Calculated properties

Q: What does r²SCAN+rVV10 give for a Cl atom (bonded to Si) of intact adsorbed SiCl2 on Ir(111) (clean surface) (areal coverage of 0.98 per square nanometer) (remark: at best metastable, as a reacted form is lower)?
A: The d(Cl–Si) is 2.04 Å and the height z (z = 0 at the top heavy atom of the adsorbate-free surface) is 3.6 Å.

Task: estimate the HSE06 hybrid DFT result for a Ca-for-Al substitution neighboring a Si-for-Al substitution in aluminium nitride (most stable geometry for each charge state) (remark: not checked against measurements).
Answer: Ω<sub>rel</sub> at q = 0 8.6 Å³, strain derivative of the formation energy in charge state 0 under tensile biaxial strain in the (001) plane -221 meV/%, strain derivative of the defect formation energy for uniaxial stress along [100] (tensile strain positive), charge state 0, minimum over defect orientations -100 meV/% and maximum ∂E<sub>form</sub>/∂ε over orientations, uniaxial tension along [100] with lateral relaxation, charge state 0 -67 meV/%

Q: What does transition-state theory on ωB97M-V//r²SCAN+rVV10 give for the reaction O-V(NEtMe)3* → O-V(NEtMe)(NMeCHMe)* + HNEtMe (hydrogen transfer between ligands; following O-H* + V(NEtMe)4 → O-V(NEtMe)3* + HNEtMe; the grafted V is bonded to one O of the surface) on α-cristobalite SiO2(101) with 4.9 single silanols per nm² (1.63 nm² cell) (remark: not checked against measurements)?
A: The log10 of k in 1/s for the activated step at a temperature of 100 °C is -10.0, the log10 of k in 1/s for the activated step at a temperature of 200 °C is -5.3, the log10 of k in 1/s for the activated step at a temperature of 300 °C is -2.1 and the log10 of k in 1/s for the activated step at a temperature of 400 °C is 0.1.

Task: estimate the HSE06-D3(BJ)//r²SCAN+rVV10 result for the reaction N-SiH2(NEt2)* + NH2 → N-SiH(NH2)(NEt2)* + H (ligand's substitution by a radical; following N-H* + SiH2(NEt2)2 → N-SiH2(NEt2)* + HNEt2; the grafted Si is bonded to one NH of the surface) on (0001) surface of β-Si<sub>3</sub>N<sub>4</sub> covered by 6.0 NH<sub>2</sub> and 6.0 NH per nm² (1.50 nm² surface cell) (remark: not checked against measurements).
Answer: reaction energy ΔE, separated reactants → separated products -0.81 eV, reaction energy excluding product desorption (separated reactants to adsorbed products) -0.85 eV and desorption energy of the volatile product 0.04 eV

Q: What does PW6B95-D3(BJ)//ωB97X-D3(BJ) give for the reactant complex of the gas-phase ligand exchange SiH(N(CH3)2)3 + BH3 → SiH2(N(CH3)2)2 + BH2N(CH3)2 (singlet) (remark: not checked against measurements)?
A: The H − H(separated reactants) at 298 K is -127.5 kJ mol⁻¹.

Q: What does r2SCAN meta-GGA give for tetragonal (P42/nmc) Hf<sub>0.5</sub>Zr<sub>0.5</sub>O<sub>2</sub> co-doped with 9.38 at.% Sc and 9.38 at.% P (cation basis) (zero stress, one Hf<sub>13</sub>Zr<sub>13</sub>Sc<sub>3</sub>P<sub>3</sub>O<sub>64</sub> special quasirandom structure (SQS)) (remark: the same calculation in r2SCAN+rVV10 missed its lab check; the tetragonal cell is distorted, and is tetragonal only on average)?
A: The total energy relative to the ferroelectric orthorhombic phase (Pca21) is -139.5 meV per formula unit.

Q: What does harmonic transition-state theory on r²SCAN+rVV10//rev-vdW-DF2 give for the reaction BH3* → BH2* + H* on Rh(111) precovered with 1.9 acac per nm² (1.57 nm² cell, acac: acetylacetonate) (remark: the same calculation in rev-vdW-DF2 missed its lab check on clean surfaces' barriers; any barrier to entering the layer is left out; the slab's lower magnetic state isn't used)?
A: The decadic logarithm of the reactive sticking coefficient at 300 °C in the absence of blocking by the layer is 0.0.

Q: What does DD-PBE0 on HSE06 geometries give for a Ta-for-Hf substitution neighboring an Y-for-Hf substitution in hafnium dioxide in Pca2<sub>1</sub>, No. 29 (charge +1, spin 1/2, about C1 symmetry, nucleus: Hf with 7 O at 2.08 to 2.25 Å, 2.11 Å from the atom with the most spin) (remark: the electron may be partly the host's own)?
A: The spin-up minus spin-down electron count in the atom's Voronoi cell is -0.010 electrons.

Q: What does LAK on r²SCAN geometries give for GaAlAs2 (P-4m2) with Te on 1.56% of the As sites (3.4×10²⁰ cm⁻³) (ordered alloy, periodic array of neutral dopants, at the undoped r2SCAN lattice, no spin-orbit coupling) (remark: not checked against measurements)?
A: The E<sub>F</sub> relative to the CB edge (undoped host, rigid bands, equal number of added electrons) is 0.314 eV and the N(E<sub>F</sub>) of the undoped host with rigid bands filled to the same electron concentration is 3.6e+21 per eV per cm³.

Task: estimate the LAK on r²SCAN geometries result for an O atom (neighbours Ga at 1.91 Å (which has 4 O), Zn at 2.03 Å (4 O), Ga at 2.13 Å (5 O), Ga at 2.21 Å (5 O); 3.1 Å from the defect) at an O vacancy (charge +2; the missing O was bonded to 2 Ga and 1 Zn; nearest metals Zn at 2.2 Å, Ga at 2.4 Å, Ga at 2.9 Å, Zn at 3.3 Å and Ga at 3.3 Å) in amorphous Ga-Zn-O with Ga:Zn = 5:1 (remark: such values missed their lab check; a learned potential made the glass; includes a lasting rearrangement of the glass; the sign means little, as η is near 1).
Answer: ¹⁷O quadrupolar coupling constant C_Q 2.60 MHz and EFG tensor asymmetry 0.85

Task: estimate the PBEsol on r²SCAN geometries result for amorphous Ru<sub>80</sub>P<sub>20</sub> with one Ru atom replaced by Sn (arithmetic mean over sites) (remark: not checked against measurements; a learned potential made the glass; some hops end in hardly any well; only 2 sites gave a value; sites were chosen for an easy hop of the host's atom).
Answer: vacancy exchange barrier with a neighboring Ru vacancy 0.47 eV

Task: estimate the DD-PBE0 on HSE06 geometries result for a W-for-In substitution neighboring a Zn-on-Ga antisite in indium gallium zinc oxide in P2/m, No. 10 (Ga and Zn ordered in rows, charge +1, spin 1/2, on the In site with 6 O at a mean 2.19 Å, about C1 symmetry, nucleus: Ga with 5 O at 1.84 to 2.12 Å, 3.63 Å from the atom with the most spin).
Answer: C<sub>Q</sub>(⁶⁹Ga) 29.1 MHz and spin-up minus spin-down electron count in the atom's Voronoi cell 0.003 electrons

Q: What does rev-vdW-DF2 give for the reaction Ni(tmeda)Cl2* + AlH(CH3)2* → Ni(tmeda)Cl* + AlH(CH3)2Cl* on Al-terminated NiAl(100) (tmeda: tetramethylethylenediamine) (remark: this method missed its lab check; the barrier may be far too high, as the path may not begin at the reactant's lowest pose; only an estimate, as no saddle converged)?
A: The E<sub>TS</sub> − E<sub>IS</sub>, with the reactants adsorbed separately as the initial state is 0.31 eV.

Task: estimate the LC-ωPBE-D3(BJ)/SMD//B3LYP-D4 result for the water-mediated scission of the Si–O bond in the silicon model cluster Si(SiH<sub>3</sub>)<sub>3</sub>–OH in the aqueous phase (neat H₂O, associative path, 3 added explicit H₂O) (remark: this method missed its lab check).
Answer: effective activation Gibbs energy at 25 °C (maximum rise above the lowest preceding minimum, reactants included) 103.4 kJ mol⁻¹ and log₁₀(k<sub>TST</sub>/s⁻¹) per bond (pure H₂O, 25 °C) -5.3

Q: What does HSE06 hybrid DFT give for a Fe-for-Ga substitution neighboring the H interstitial in beta-gallia (6-fold O-coordinated Ga site, mean distance 2.00 Å, total magnetic moment 4 μB for q = +2 and 5 μB for q = +1) (remark: the pair isn't bound at some charges; from an extrapolated curve; such values missed their lab check)?
A: The relaxation energy in charge state +2, from the equilibrium geometry of charge state +1 is 0.97 eV and the Huang–Rhys factor for lattice relaxation after the charge-state change +1 → +2, evaluated in charge state +2 is 20.

Q: What does r2SCAN meta-GGA give for an In atom (bonded to 6 O; 3.67 Å from the defect) (the lower in coupling of 2 such) at an O vacancy (charge 0; the missing O was bonded to 2 In and 1 Ga; nearest metals In at 1.6 Å, Ga at 1.7 Å, In at 2.6 Å, In at 3.3 Å and In at 3.6 Å) in amorphous In-Ga oxide (In:Ga = 2:1) (remark: such values missed their lab check, which had only other elements; a learned potential made the glass; the sign means little, as η is near 1)?
A: The ¹¹⁵In C_Q is 213 MHz and the EFG tensor asymmetry is 0.95.

Q: What does PBEsol on r²SCAN+rVV10 geometries give for an m-ZrO<sub>2</sub> (001) slab in vacuum (P21/c, 6 cation layers) ((2×1) surface supercell, unpassivated, 1 Al_Zr + 1 F_O per 54 Å², dopants in the central layers) (remark: not checked against measurements)?
A: The doping energy per Al atom with corundum Al2O3 and HF as reservoirs, forming monoclinic ZrO<sub>2</sub> and H<sub>2</sub>O is 0.284 eV per Al and the magnitude of the doping-induced change in the vacuum-level step is 0.10 eV.

Q: What does PBEsol on HSE06 geometries give for a Mg-for-Hf substitution neighboring a Ti-for-Hf substitution in hafnium zirconate in Pc, No. 7 (polar orthorhombic phase, Hf and Zr in alternate (001) planes, charge -1, spin 1/2, about C1 symmetry, nucleus: Zr with 7 O at 2.03 to 2.29 Å, 2.29 Å from the atom with the most spin) (remark: this charge is never the stable one)?
A: The ⁹¹Zr quadrupole coupling constant C<sub>Q</sub> is -37.7 MHz and the spin-up minus spin-down electron count in the atom's Voronoi cell is -0.009 electrons.

Q: What does collision theory for hard spheres 5 Å across give for the exchange reaction WH<sub>3</sub>Cl<sub>3</sub>(g) + AlH<sub>3</sub>(g) → WH<sub>4</sub>Cl<sub>2</sub>(g) + AlH<sub>2</sub>Cl(g) (remark: not checked against measurements; no saddle was found, and the real rate may be far lower; the pair may be trapped as a complex)?
A: The upper bound on log10(k<sub>∞</sub>/cm³ molecule⁻¹ s⁻¹) at 100 °C is -9.4, the upper bound on log10(k<sub>∞</sub>/cm³ molecule⁻¹ s⁻¹) at 200 °C is -9.3, the upper bound on log10(k<sub>∞</sub>/cm³ molecule⁻¹ s⁻¹) at 300 °C is -9.3 and the upper bound on log10(k<sub>∞</sub>/cm³ molecule⁻¹ s⁻¹) at 400 °C is -9.2.

Task: estimate the binary-encounter-Bethe (BEB) theory on G0W0 levels//ωB97X-D3(BJ) result for gaseous SiHEt2 (name: diethylhydridosilicon) (remark: not checked against measurements).
Answer: ⟨σ<sub>ion</sub> v⟩ for Maxwellian electrons at kT_e = 2 eV 6e-16 m³/s, ⟨σ<sub>ion</sub> v⟩ for Maxwellian electrons at kT_e = 3 eV 4.1e-15 m³/s, ⟨σ<sub>ion</sub> v⟩ for Maxwellian electrons at kT_e = 5 eV 2.5e-14 m³/s and ⟨σ<sub>ion</sub> v⟩ for Maxwellian electrons at kT_e = 10 eV 1.2e-13 m³/s

Task: estimate the r2SCAN meta-GGA result for a Si_3≡Si• centre near the interface of SiO<sub>2</sub> on Si<sub>0.75</sub>Ge<sub>0.25</sub>(001) strained to Si (0.8 Å into the Si0.75Ge0.25 from interface 2, total charge -1, reaction: Si-H → bare Si + H in a nearby bond) (remark: one path at one site in one model; the products have a lower arrangement; only H's modes are counted, with one too many at the saddle; the same calculation in HSE06 missed its lab check).
Answer: change in forward barrier height due to zero-point energy, for hydrogen -0.020 eV, zero-point energy correction to the forward activation energy, with deuterium -0.014 eV, zero-point contribution to the barrier of the back reaction with hydrogen 0.015 eV, change in reverse barrier height due to zero-point energy, D case 0.011 eV, zero-point energy contribution to ΔE of reaction, with hydrogen -0.035 eV and ΔZPE of reaction for D -0.024 eV

Q: What does PBEsol on HSE06 geometries give for a Si vacancy (charge 0; 8.6 Å into the Si from the interface; nearest its centre are Si at 2.0 Å, Si at 2.0 Å and Si at 2.1 Å) in a stack of SiO<sub>2</sub> on (110)-oriented Si (remark: atoms' shifts narrowly missed their lab check; one small model of the interface)?
A: The mean initial-state Si 2p core-electron binding energy shift (ΔCEBE) induced by the defect on 5 atoms lying 3.9 Å from its centre is -0.07 eV and the initial-state Si 2p binding energy shift due to the defect, for a single atom 4.4 Å from the defect centre is -0.01 eV.

Q: What does r2SCAN meta-GGA give for an O atom (bonded to 2 In and 1 Ga; to 2 In and 2 Ga without the defect; 2.58 Å from the defect) at an O vacancy with one H 3.2 Å away (charge -1; as H on metal; the missing O was bonded to 1 In, 1 Ga and 2 Zn; the metals nearest to the vacant site are Ga at 1.5 Å, In at 1.9 Å, Zn at 2.2 Å, In at 3.0 Å and In at 3.6 Å) in amorphous In-Ga-Zn-O (In:Ga:Zn = 2:1:2) (remark: such values missed their lab check; a learned potential made the glass; metals trap two of the electrons, and in HSE06 such forms are almost never as stable as charge +1)?
A: The ¹⁷O quadrupolar coupling constant C_Q is 4.39 MHz and the EFG tensor asymmetry is 0.06.

Q: What does r²SCAN molecular dynamics give for a primary W recoil in tungsten disulphide (2H, bonded to 6 S, 150 atoms at 0 K, r2SCAN+rVV10 lattice, kick [-1 0.52 0.48 0.11], 36° off bond, 0.9 Å impact parameter with the W atom 3.0 Å ahead)?
A: The maximum excursion d<sub>max</sub> of the primary knock-on atom (PKA) following a recoil of 32.6 eV is 3.71 Å and the maximum excursion d<sub>max</sub> of the primary knock-on atom (PKA) following a recoil of 35.7 eV is 4.21 Å.